DFT results

Formula & Case & Method & Remark & Result \\
\hline
SiCl4 on hydroxylated m-HfO2(-111) (2.3 terminal OH, 2.3 bridging OH, 2.3 H2O per nm²) & molecular adsorbate, areal density 0.76 nm⁻² & r2SCAN+rVV10 & not checked against measurements; at best metastable, as a reacted form is lower in r2SCAN+rVV10; a bond of the surface opens & adsorption energy (negative if bound) -1.47 eV \\
Si(100)-(2×1), with one I on each dimer atom & etch step (*Si)2(*SiI)SiI + I2(g) → (*Si)(*SiI)SiI2 + *SiI (I2 breaking the Si-Si back bond), 1.18 nm² cell & RPBE//r2SCAN+rVV10 & not checked against measurements; includes the strain of a crowded layer & adsorption energy before reaction (negative if bound) 0.02 eV \\